With DFT-r2SCAN, we obtain for Si-for-Al substitution at the Σ5 (310)[001] symmetric tilt grain boundary in RhAl of CsCl type (one solute atom per 0.84 nm²) (remark: not checked against measurements) a segregation energy from a substitutional site in bulk RhAl (negative if bound) (most stable site) of -0.56 eV. With r2SCAN on r2SCAN+rVV10 geometries, we obtain for reacted HCHO (turned into CH3O2 (with OH from the slab, on Si)) on α-cristobalite SiO2 (101) with silanol number αOH = 4.9 nm⁻² (single silanols) (coverage 0.61 per nm²) (remark: other products may be lower) a shift of the vacuum level by the adsorbate (relative to the adsorbate-free surface) of -0.11 eV. With r2SCAN+rVV10, we obtain for B1-phase AlN with Sc occupying 8.33% of cation sites (stress-free, one quasi-random Al44Sc4N48 cell) (remark: this method missed its lab check) an energy relative to the wurtzite phase of 250.6 meV per formula unit. Calculations on Ag in place of one Si atom 0.5 Å below the Si-terminated tetragonal MoSi2(112) surface with rev-vdW-DF2 yield a height of Ag above the clean surface's top atoms of 0.15 Å, a displacement of Ag from the lattice site of 0.62 Å, a distance from Ag to the nearest Si of 2.56 Å, a distance from Ag to the nearest Mo of 2.87 Å, a Bader charge of Ag of -0.20 e and a largest displacement of a host atom of 0.26 Å. With ωB97M-V/C-PCM//B3LYP-D4, we obtain for Si–O scission by aqueous F⁻ in borosilicate glass modeled as the SiF3–OB(OH)2 cluster (3 further explicit waters, etchant at 1 mol/L, associative path) (remark: this method missed its lab check) a Gibbs energy barrier at 25 °C (largest rise from the reactants or any minimum reached first) of 43.0 kJ/mol and a log10 of the Eyring rate per bond in s⁻¹ (25 °C, 1 mol/L of etchant) of 5.3. With LAK on r2SCAN geometries, we obtain for a Ga atom (bonded to 4 O; 3.55 Å from the defect) (the higher in coupling of 2 such) at interstitial H (charge +1; as a hydroxyl; nearest metals Zn at 2.4 Å, In at 2.7 Å, Zn at 2.9 Å, Ga at 3.0 Å and Zn at 3.0 Å) in a-InGaZnO4 (cooling rate 3 K/ps) (remark: such values missed their lab check; a learned potential made the glass; includes a lasting rearrangement of the glass) a quadrupole coupling C_Q of ⁷¹Ga of 22.8 MHz. Calculations on the band of the Hf-Cl stretch of Cl bonded to Hf (the lower in wavenumber of 2 such; one mode per cell) at the reacting site after the step O-H* + HfCl4 → O-HfCl3* + HCl on Ge(100)-(2×1), with one OH and one H on each dimer, and every OH on the same side of the row (1.3 nm² cell) with r2SCAN+rVV10 (remark: the product may have lower forms) yield a mean length of the stretching bonds of 2.417 Å, a Cartesian force constant between the bond's two atoms (along the bond) of 8.4 eV/Å² and a share of the named motion in the band of 71 %. With r2SCAN+rVV10, we obtain for pyridine adsorbed on TiN(111), with a full layer of O in the places of the next N, and H on one O in three (coverage 1.08 per nm², intact) (remark: an idealized termination) a net Bader charge on the adsorbate of 0.07 e and a work function change on adsorption of -0.63 eV.